DFT results

DFT-r2SCAN predicts that ordered Sb$_{2}$S$_{1.5}$Te$_{1.25}$Se$_{0.25}$ (Pm) (remark: doubtful: it includes the strain energy of another functional's geometry) has an energy of mixing from Sb4S3Se3 and Sb4S3Te3 in the P21/m structure of 3.212 meV/atom.